Calculated properties

| compound | space group | theory | result |
|---|---|---|---|
| MnGa3 | P42/mnm | DFT (r2SCAN) | bulk over shear modulus 1.40; longitudinal sound speed 4.89 km/s; transverse sound speed 2.96 km/s; mean sound speed 3.27 km/s; Debye temperature 382 K; minimum lattice thermal conductivity 0.92 W/(m K) |
| tetragonal Ca$_{8}$Sb$_{5}$Br | I-4 | r2SCAN+rVV10 | electrons per atom (filled shells, Sb 5s) 1.8; band centre from the valence band top (filled shells, Sb 5s) -8.53 eV; electrons per atom (filled shells, Sb 5p) 5.0; band centre from the valence band top (filled shells, Sb 5p) -1.62 eV; electrons per atom (filled shells, Br 4p) 5.7; band centre from the valence band top (filled shells, Br 4p) -5.26 eV |
| monoclinic Y$_{2}$Au$_{3}$Si$_{2}$ | C2/m | DFT (r2SCAN) | unscreened plasma energy of free electrons 3.43 eV; least unscreened plasma energy over polarisations 2.32 eV; lowest plasmon 14.74 eV; sunlight absorbed by an opaque piece 47 %; daylight through a 10 nm film 21 %; width of hyperbolic range 0.00 eV |
| trigonal HfZrSnC | P-3m1 | DFT (r2SCAN) | absorption of a small sphere in water (400 to 700 nm) 13 μm²/μm³; absorption of a small sphere in water (700 to 1350 nm) 6.7 μm²/μm³ |